CCSD(T)//PBE0-D3(BJ) run on gas-phase reaction InMe2(OiPr) → InHMe2 + Me2CO (remark: not checked against measurements) finished: reaction enthalpy at 298 K = 99.3 kJ/mol
r2SCAN-D4//PBE0-D3(BJ) run on gas-phase reaction Ru(EtCp)2 + NH3 → Ru(EtCp)(NH2) + EtCpH (remark: not checked against measurements) finished: reaction enthalpy at 298 K = 282.9 kJ/mol
ωB97M-V//ωB97X-D3(BJ) run on gas-phase reaction MoO2F2 + HCOOH → MoO2(HCOO)F + HF (remark: this method missed its lab check on transition metals' reaction enthalpies) finished: enthalpy of reaction at 298 K = 16.0 kJ/mol, reaction free energy ΔG at 100 °C and 1 bar = 26.4 kJ/mol, reaction free energy ΔG at 200 °C and 1 bar = 29.2 kJ/mol, reaction free energy ΔG at 300 °C and 1 bar = 31.9 kJ/mol, reaction free energy ΔG at 400 °C and 1 bar = 34.5 kJ/mol
ωB97M-V//PBE0-D3(BJ) run on the gas-phase reaction CH3NCHC(CH2)OH → CH2NCHC(CH2)OH + H (remark: not checked against measurements) finished: reaction enthalpy at 298 K = 351.5 kJ/mol